DFT results

Compound, Symmetry, Theory, Mean electron mass [m_e]
Mg3CdSeTe3, No. 156, GLLB-SC, 0.18